Simulation summary

compound, space group, system, functional, work function [eV]
Au2CaSi (021) surface, Cmcm, -, r2SCAN meta-GGA, 3.32
CsCl-type InRh (221) surface, -, -, r2SCAN meta-GGA, 4.43
BiSr2 (112) surface, I4/mmm, -, r2SCAN meta-GGA, 2.80
Al4IrPrSi2 (101) surface, P4/mmm, -, r2SCAN meta-GGA, 3.75
GaHf (100) surface, Pbcm, -, r2SCAN meta-GGA, 4.47
Ca3Mg7Pt4 (111) surface, C2/m, -, r2SCAN meta-GGA, 3.21
AgAlMg (120) surface, Amm2, -, r2SCAN meta-GGA, 4.00
Nb3Mo, P4/mmm, (211) surface, r2SCAN meta-GGA, 3.80